At the r²SCAN+U level, CsFeSbF$_{6}$ (space group P1) shows a DOS effective mass m$_{d}$* of the conduction band of 4.2 m_e, an effective density of states for electrons at T = 300 K of 2.1e+20 per cm³, a separation between the lowest conduction band and the next one of the same spin of 0.19 eV, an absolute energy difference between the majority- and minority-spin conduction band edges of 0.11 eV, a hole DOS effective mass of 24 m_e and an effective valence band density of states (300 K) of 3e+21 per cm³.
According to r2SCAN, Sc$_{2}$AuGe$_{2}$ (space group P4/mbm) has a Ge 4p electron count per atom (filled states) of 3.2 and a mean energy of the filled germanium 4p states measured from the Fermi level of -3.47 eV.
At the r2SCAN level, Ba$_{2}$AgZn$_{2}$ (space group C2/m) shows a principal component of the electric field gradient at the silver site of 10.0 ×10²¹ V/m² and a silver electric field gradient (EFG) asymmetry parameter of 0.14.
According to r2SCAN, Hf2NbZn3 (space group P4/mmm) has a magnetic moment per atom of 0.00 μB per atom.